DFT results

At the vdW-DF2 level, the point defect Ti_Ag in AgNCO (Cmcm, No. 63) (Ti doping level: 8.33%) (remark: doubtful: the moment doesn't fit the electron count, so bands are partly filled on this k-mesh) shows a cell spin magnetic moment of 1.49 Bohr magnetons and a maximum site-projected spin moment of 1.199 Bohr magnetons.
According to r2SCAN+rVV10, a neutral Ba vacancy in BaSn2F5I (Pmma) (36-atom cell) (remark: doubtful: the moment doesn't fit the electron count, so bands are partly filled on this k-mesh) has a cell spin magnetic moment of 1.333 Bohr magnetons and a maximum site-projected spin moment of 0.236 Bohr magnetons.
At the DFT (LDA) level, the point defect H_i^0 in CoBaKH6 (F-43m, No. 216) (36-atom supercell) (remark: doubtful: the moment doesn't fit the electron count, so bands are partly filled on this k-mesh) shows a cell spin magnetic moment of 0.525 Bohr magnetons and a maximum site-projected spin moment of 0.246 Bohr magnetons.
According to mBEEF, the point defect C_i^0 in Si8C7Ge (F-43m, No. 216) (64-atom supercell) has a cell spin magnetic moment of 2 Bohr magnetons and a maximum site-projected spin moment of 0.382 Bohr magnetons.